We ran r2SCAN+rVV10 with HSE06 band edges on the point defect Li<sub>i</sub> in LiNbCl<sub>6</sub> (R-3, rhombohedral) (Δμ at the growth limit of lowest defect ΔH<sub>f</sub>) (remark: further charges may be stable; The perfect crystal gains by a distortion that a defect or a carrier set off in another calculation, so it is probably unstable at 0 K, and these numbers are for the undistorted form) and found that its E<sub>form</sub> (E<sub>F</sub> at midgap) is -0.93 eV.

When the (100) face of Pt<sub>3</sub>AgZn<sub>2</sub> (P4/mmm, tetragonal) (terminated by half a layer of Pt over AgZn<sub>2</sub>) is calculated with r2SCAN meta-GGA, the E<sub>vac</sub> − E<sub>F</sub> is 4.56 eV.

We ran r2SCAN+rVV10 on Re<sub>2</sub>O<sub>7</sub> (P2<sub>1</sub>2<sub>1</sub>2<sub>1</sub>, orthorhombic) and found that its exfoliation energy is 21.8 meV/Å^2, its exfoliation energy is 40 meV per atom and its IE (monolayer) is 9.18 eV.

We ran r2SCAN with HSE06 band edges on the point defect Nb<sub>Ti</sub> in Lu<sub>2</sub>Ti<sub>4</sub>O<sub>11</sub> (C2/c, monoclinic) (8f (0.03, 0.48, 0.4)) and found that its unpaired electron number in the q = +1 state is 0.00, its unpaired electron number in the q = 0 state is 1 and its unpaired electron number in the q = -1 state is 0.00.